Computed values

compound, symmetry, case, functional, remark, result
Pt₇Ge, Fm3̄m, uniaxial strain ∥ [110]: -2%, GGA-PBEsol, -, average DOS within approximately ±0.2 eV of the Fermi level 1.051 states/eV per atom; E_strain 3.884 meV per atom; tension-positive uniaxial stress -4.522 GPa
KNa3I4, Cmmm, -, HSE, -, heat of formation -1.50 eV/atom
ZnNi₂Br₆, P3̄1m, in the unit cell of CdNi₂Br₆, DD-r2SCANH, -, calculated E_gap 4.13 eV
MgPb₂Sn₂Te₅, R3m, -, HSE, -, calculated Eg^dir 0.701 eV
Ba₂Zn₂PBiO, Cm, -, DFT-LDA, doubtful: it includes the strain energy of another functional's geometry, heat of formation -1.19 eV/atom
Hf₃Co₂Ni₂Si₅, Pmm2, under 8 GPa pressure, r²SCAN, -, mean atomic volume 14.5 Å^3/atom
Fe₃Co₃Pt₂, Fmmm, biaxially strained by -0.75% in the (010) plane, SevenNet-l3i5 (machine-learned potential), -, mean atomic volume 12.3 Å^3/atom
perovskite bismuth indate, Pna2₁, -, HSE, -, calculated Eg^dir 4.273 eV; median photon energy hν for optical transitions 7.344 eV